* trigonal Ba<sub>2</sub>Mg<sub>14</sub>Pt<sub>8</sub>Cu<sub>21</sub> (space group P-3m1): DFT (r2SCAN) cell volume per atom 16.3 Å^3/atom
* orthorhombic MnFe<sub>2</sub>Sn<sub>3</sub> (space group Cmmm): DFT (r2SCAN) bulk elastic modulus 67 GPa
* orthorhombic TiVO<sub>4</sub> (space group Pmma), (101) slab: r2SCAN+rVV10 surface energy per unit area 0.75 J/m^2
* trigonal Th<sub>3</sub>CN<sub>2</sub> (space group P-3m1), (01-12) slab: the study of adsorption in HSE06+D4 (starting from r2SCAN's structures) energy of adsorption of hydrogen from D4-corrected HSE06 -0.68 eV, energy of adsorption of nitrogen from D4-corrected HSE06 -1.77 eV, ΔE_H* − ΔE_N* at the HSE06-D4 level 1.08 eV
* orthorhombic Cs<sub>2</sub>Ag<sub>2</sub>TeS (space group Pmma): HSE06+D3 ΔE<sub>f</sub> -0.73 eV atom⁻¹
* tetragonal Rb<sub>2</sub>PdH<sub>4</sub> (space group P4<sub>2</sub>/mnm), (101) slab: DFT (r2SCAN) E<sub>vac</sub> − E<sub>VBM</sub> 4.23 eV
* HfZrSiN4 (space group Imma): DFT (r2SCAN) cell volume per atom 11.7 Å^3/atom
* IrGe (space group Pnma): DFT (r2SCAN) theoretical density 14.05 g/cm^3, E<sub>coh</sub> per atom 5.84 eV atom⁻¹, density of states at the Fermi level 0.521 per eV per atom
* tetragonal YTiSi (space group P4/nmm): DFT-PBEsol cell volume per atom 19.9 Å^3/atom
* monoclinic Tl<sub>2</sub>WO<sub>6</sub> (space group P2/c): r2SCAN+U cell volume per atom 13.1 Å^3/atom
* orthorhombic Zr<sub>8</sub>Si<sub>8</sub>Sb<sub>3</sub>AsTe<sub>4</sub> (space group Cmm2): DFT (r2SCAN) net magnetization 0.00 Bohr magnetons per atom
* Ca2AuO2Cl (space group R-3m): DFT (r2SCAN) bulk elastic modulus 66 GPa